DFT results

| formula | symmetry | theory | result |
|---|---|---|---|
| CuAu₂Zn | P4/mmm, tetragonal | DFT (r2SCAN) | ΔH_f -0.15 eV per atom |
| MgAu2SnTe4 | I-4 | DFT-PBEsol | volume 32.2 A^3/atom |
| Rb₅H₄Cl | Immm, orthorhombic | DFT (r2SCAN) | lattice constant a 4.331 angstrom; cell length b 6.264 angstrom; c 21.77 angstrom; mass density 2.625 g/cm³; ⟨d_NN⟩ 3.015 angstrom |
| HfAgNiCu | Pmmm | hybrid DFT (HSE06) | computed bandgap energy 0.00 eV |